First-principles data

CdI2-type VTe2, +6.75% shear, axes [1-100] and [11-20] | r²SCAN | mean density of states in a window of roughly ±0.2 eV centred on E_F 0.484 states/eV per atom | ⟨v_F⟩ 3.299 10⁵ m/s | electron spin polarization in an energy window around E_F 56.95 % | maximum local spin moment 1.633 μB
W5Nb4 (C2/m, #12) | r²SCAN | mean density of states in a window of roughly ±0.2 eV centred on E_F 0.533 states/eV per atom
YbHgSn (P6_3mc, #186), (0001) plane strained biaxially by -2% | r2SCAN+SOC (remark: doubtful) | mean density of states in a window of roughly ±0.2 eV centred on E_F 1.933 states/eV per atom
Ga3AlNAs3 (Pmm2, #25) | LDA | mean density of states in a window of roughly ±0.2 eV centred on E_F 0.037 states/eV per atom
NbMoSe3Te (P3m1, #156), (0001) plane strained biaxially by -3% | rVV10 | mean density of states in a window of roughly ±0.2 eV centred on E_F 0.626 states/eV per atom | elastic strain energy 22.60 meV/atom | mean in-plane stress (negative in compression) -5.378 GPa
Ta3Pd2 (I4/mmm, #139) | BEEF-vdW | mean density of states in a window of roughly ±0.2 eV centred on E_F 0.710 states/eV per atom
Y2Pd2Ge (Immm, #71) | OFR2 | mean density of states in a window of roughly ±0.2 eV centred on E_F 0.642 states/eV per atom
chalcopyrite CuTlTe2 | rMS-RPBEl | mean density of states in a window of roughly ±0.2 eV centred on E_F 0.110 states/eV per atom
ordered Ba0.5Sr0.5Cu (P4/mmm, #123), with the lattice vectors of BaSrZn2 | PBEsol+D3(BJ) | mean density of states in a window of roughly ±0.2 eV centred on E_F 0.902 states/eV per atom | ⟨v_F⟩ 4.102 10⁵ m/s
CdSc3O (Pm-3m, #221) | r²SCAN | mean density of states in a window of roughly ±0.2 eV centred on E_F 0.456 states/eV per atom
PbGe5 (P3m1, #156) | revTPSS | mean density of states in a window of roughly ±0.2 eV centred on E_F 0.118 states/eV per atom
HfCoGe2 (P4/nmm, #129), (110) plane strained biaxially by +3% | HSE06 (remark: doubtful: the k-mesh, or the interpolation on it, may be too coarse) | mean density of states in a window of roughly ±0.2 eV centred on E_F 0.296 states/eV per atom
MgY2Rh2 (Immm) | N12-SX | mean density of states in a window of roughly ±0.2 eV centred on E_F 0.394 states/eV per atom
Sr2YLaIr (P4/mmm, #123) | HISS | mean density of states in a window of roughly ±0.2 eV centred on E_F 0.801 states/eV per atom
Rh2CdIn (P4/mmm) | r2SCAN+SOC | mean density of states in a window of roughly ±0.2 eV centred on E_F 0.346 states/eV per atom | ⟨v_F⟩ 5.805 10⁵ m/s
1T-HfTe2 (P-3m1) | r2SCAN+D3(BJ) | mean density of states in a window of roughly ±0.2 eV centred on E_F 0.160 states/eV per atom | ⟨v_F⟩ 3.638 10⁵ m/s
Y2PdAuAl4 (Amm2, #38) | HSE06 | mean density of states in a window of roughly ±0.2 eV centred on E_F 0.199 states/eV per atom
ordered Ge0.5Si3.5C (R3m, #160), under an applied pressure of 4 GPa | SG4 | mean density of states in a window of roughly ±0.2 eV centred on E_F 0.166 states/eV per atom
HfMo3N4 (I4/mmm, #139), with the lattice vectors of HfTi3N4 | r2SCAN+D3(BJ) | mean density of states in a window of roughly ±0.2 eV centred on E_F 0.592 states/eV per atom
Hf4Al3 (P6/mmm, #191) | LDA | mean density of states in a window of roughly ±0.2 eV centred on E_F 0.447 states/eV per atom
Sc3Bi2 (R-3m, #166) | HISS | mean density of states in a window of roughly ±0.2 eV centred on E_F 0.860 states/eV per atom
Al3Ni2 (Immm, #71), (100) plane strained biaxially by -2% | HSE06 (remark: doubtful: it relaxed to a cell whose proportions differ from the given one's by over 8%) | mean density of states in a window of roughly ±0.2 eV centred on E_F 0.265 states/eV per atom | elastic strain energy 5.536 meV/atom | mean in-plane stress (negative in compression) -3.607 GPa
TiNbSb (I4mm, #107) | PBEsol | mean density of states in a window of roughly ±0.2 eV centred on E_F 0.621 states/eV per atom | ⟨v_F⟩ 3.703 10⁵ m/s | shear modulus (VRH average) 82.40 GPa | isotropic Young's modulus in the Voigt–Reuss–Hill (VRH) scheme 209.0 GPa | C11 230.8 GPa | C12 110.4 GPa
MnSi2 (P4/mmm, #123) | HSE06 | mean density of states in a window of roughly ±0.2 eV centred on E_F 0.128 states/eV per atom | electron spin polarization in an energy window around E_F -66.54 % | shear modulus (VRH average) 89.30 GPa | isotropic Young's modulus in the Voigt–Reuss–Hill (VRH) scheme 231.5 GPa | C11 271.2 GPa | C12 176.4 GPa
SrAg2Y (Fm-3m, #225) | PBEsol | mean density of states in a window of roughly ±0.2 eV centred on E_F 0.748 states/eV per atom | ⟨v_F⟩ 5.295 10⁵ m/s | shear modulus (VRH average) 21.67 GPa | isotropic Young's modulus in the Voigt–Reuss–Hill (VRH) scheme 57.19 GPa | C11 77.63 GPa | C12 40.32 GPa
ScPd2Al3 (P6/mmm) | HSE06 | mean density of states in a window of roughly ±0.2 eV centred on E_F 0.366 states/eV per atom
Mg2Ag6B (Fm-3m, #225), with the lattice vectors of Mg2Pt6B | rSCAN | mean density of states in a window of roughly ±0.2 eV centred on E_F 0.228 states/eV per atom
NbTa4Mo (P3m1) | HISS | mean density of states in a window of roughly ±0.2 eV centred on E_F 0.885 states/eV per atom
ordered Cd0.75Zn0.25Pt (I4/mmm, #139) | r²SCAN | mean density of states in a window of roughly ±0.2 eV centred on E_F 0.242 states/eV per atom
Mg6LaHf (P4/mmm, #123) | r2SCAN-L | mean density of states in a window of roughly ±0.2 eV centred on E_F 0.529 states/eV per atom
TiIrPtAu (Pmmm, #47) | optB88-vdW | mean density of states in a window of roughly ±0.2 eV centred on E_F 0.407 states/eV per atom | ⟨v_F⟩ 2.841 10⁵ m/s
ordered Hf0.5Ti0.5B2 (Immm, #71) | optB86b-vdW | mean density of states in a window of roughly ±0.2 eV centred on E_F 0.131 states/eV per atom